Simulation summary

vdW-DF2 run on Ge12 Si1 Sn3 [R3m, rhombohedral] (remark: doubtful: it includes the strain energy of another functional's geometry) finished: formation enthalpy = 0.15 eV/atom
SevenNet-l3i5 (machine-learned potential) run on In4CO4 [Cmc21] finished: formation enthalpy = -0.94 eV/atom
SOGGA run on Bi3 In1 Ni2 [Amm2, orthorhombic] (remark: doubtful: it includes the strain energy of another functional's geometry) finished: formation enthalpy = 0.07 eV/atom
GGA-PBEsol run on As1 Ga2 Sb1 [R3m, rhombohedral] finished: formation enthalpy = -0.19 eV/atom
GGA-PBEsol run on Ba1 Ge1 Li2 S4 [P4̄2c, tetragonal] finished: formation enthalpy = -1.09 eV/atom
r2SCAN meta-GGA run on Ga2 O6 Sn1 Zn1 [R3, rhombohedral] finished: formation enthalpy = -1.91 eV/atom
optB88-vdW run on As1 Nb1 Ti1 [P4/nmm, tetragonal] finished: formation enthalpy = -0.45 eV/atom
GAM run on CrMnNi6 [P4/mmm] (remark: doubtful: it includes the strain energy of another functional's geometry) finished: formation enthalpy = -0.02 eV/atom
r2SCAN meta-GGA run on Al1 Co1 Ge1 [P4/nmm, tetragonal] finished: formation enthalpy = -0.28 eV/atom
GAM run on Cd4 S1 Te3 [P3m1, trigonal] finished: formation enthalpy = -0.40 eV/atom
rVV10 run on Mo1 S3 Se1 V1 [P3m1, trigonal] finished: formation enthalpy = -0.88 eV/atom
DFT-LDA run on Au4 Ge1 Li4 [I4/mmm, tetragonal] finished: formation enthalpy = -0.39 eV/atom
r2SCAN meta-GGA run on Ba2 Cl2 Fe2 O1 Se2 [I4/mmm, tetragonal] finished: formation enthalpy = -1.72 eV/atom
SOGGA run on Al5 Ge1 Mn6 [Cmmm, orthorhombic] (remark: doubtful: it includes the strain energy of another functional's geometry) finished: formation enthalpy = -0.21 eV/atom
HSE06 hybrid DFT run on S1 Se2 Te3 Zr3 [P3m1, trigonal] (remark: doubtful: it includes the strain energy of another functional's geometry) finished: formation enthalpy = -1.33 eV/atom
PBEsol+D3(BJ) run on NaBSe2 [I-42d] finished: formation enthalpy = -0.51 eV/atom
HSE06 hybrid DFT run on Cd5Hg2Se7 [R3m] finished: formation enthalpy = -0.63 eV/atom
HSE06 hybrid DFT run on Al5 Co4 Ni1 [P4/mmm, tetragonal] finished: formation enthalpy = -0.50 eV/atom
GGA-PBEsol run on Ti5WCo4 [P4/mmm] finished: formation enthalpy = -0.33 eV/atom
GGA-PBEsol run on K1 Na1 P1 Rb1 [P6₃mc, hexagonal] finished: formation enthalpy = -0.25 eV/atom
SCAN+rVV10 run on Ba5Mg6 [P-6m2] finished: formation enthalpy = -0.05 eV/atom
HSE06 hybrid DFT run on O7 Y2 Zr2 [C2/m, monoclinic] finished: formation enthalpy = -3.66 eV/atom; vs measured: O7 Y2 Zr2 (Fm-3m): formation enthalpy = -985.18 kcal/mol, or -3.8838 eV/atom (298 K)
r2SCAN meta-GGA run on Hf1 O8 Si1 Ti1 Zr1 [I4̄, tetragonal] finished: formation enthalpy = -3.51 eV/atom
AM05 run on Ga1 K1 Te2 [I4̄2d, tetragonal] finished: formation enthalpy = -0.64 eV/atom